Simulation summary

Compound; Symmetry; Theory; Heat of formation [eV per atom]
LiLa4NiO8; No. 65; r²SCAN+U; -3.16
Ti3Ni4As4; No. 215; r2SCAN meta-GGA; -0.75
Nb7S8; P3m1; r2SCAN meta-GGA; -1.17
CuMn2(PO4)3; No. 2; r²SCAN+U; -2.09
Bi2FeGaO6; Pc; r²SCAN+U; -1.63
Li4Fe3GaO8; No. 166; HSE06 hybrid DFT; -1.93
Sc4Rh7Ge6; No. 229; r2SCAN meta-GGA; -0.98
CaW2O6; No. 62; HSE06 hybrid DFT; -2.31